hydroxylated bixbyite In2O3(111) (3.4 bridging OH/nm²) after adsorption of 1.1 HF/nm², 1.78 nm^2 surface supercell | r²SCAN+rVV10 (remark: a rebuilt layer, which a real surface needn't reach; from a provisional projection) | ICOHP(F-In), mean for added F bonded to 1 In -4.40 eV | ICOBI bond index of the F–In bonds, averaged over added F with In coordination number 1 0.43